First-principles data

r2SCAN predicts that a Zn atom (neighbours O at 1.91, 2.02 and 2.03 Å; H at 1.67 Å; nearest metal Zn at 2.86 Å; 1.67 Å from the defect) at an O vacancy holding two H (charge 0; as two H on metals; the missing O was bonded to 1 Ga and 2 Zn; nearest metals Zn at 1.8 Å, Zn at 1.9 Å, Ga at 2.4 Å, Zn at 3.3 Å and Ga at 3.3 Å) in amorphous indium gallium zinc oxide with an atomic ratio of In:Ga:Zn = 1:1:4 (remark: such values missed their lab check; a learned potential made the glass) has a zinc-67 quadrupolar coupling C_Q of 17.1 MHz and a quadrupolar asymmetry parameter ηQ of 0.04.

HSE06 on r2SCAN geometries gives a Zn atom (with a share of the trapped electrons; neighbours O at 1.98, 2.01 and 2.04 Å; nearest metal Ga at 2.82 Å; 1.65 Å from the defect) at an O vacancy (charge 0; the missing O was bonded to 2 Ga and 1 Zn; nearest metals Ga at 1.6 Å, Zn at 1.6 Å, Ga at 1.7 Å, Zn at 3.1 Å and In at 3.3 Å) in amorphous InGaZnO4 (remark: such values missed their lab check; a learned potential made the glass) a zinc-67 quadrupolar coupling C_Q of 19.2 MHz and a quadrupolar asymmetry parameter ηQ of 0.56.

HSE06 on r2SCAN geometries predicts that a Zn atom (bonded to 4 O; 3.96 Å from the defect) at interstitial H (charge -1; as a hydroxyl; nearest metals Zn at 2.2 Å, Zn at 2.3 Å, In at 2.5 Å, In at 2.6 Å and In at 2.6 Å) in amorphous In-Zn oxide (In:Zn = 1:3) (remark: such values missed their lab check; a learned potential made the glass; it may ionize in a larger cell; metals trap two of the electrons, and in HSE06 such forms are almost never as stable as charge +1; includes a lasting rearrangement of the glass) has a zinc-67 quadrupolar coupling C_Q of 18.3 MHz.

HSE06 on r2SCAN geometries gives a Zn atom (bonded to 4 O; 2.52 Å from the defect) at an O vacancy holding one H (charge +1; as H on metal; the missing O was bonded to 4 Zn; nearest metals Zn at 1.8 Å, Zn at 2.0 Å, Zn at 2.5 Å, Zn at 3.0 Å and Ga at 3.0 Å) in Ga-Zn-O in the amorphous phase (Ga:Zn at. ratio 1:2) (remark: such values missed their lab check; a learned potential made the glass) a zinc-67 quadrupolar coupling C_Q of 32.7 MHz.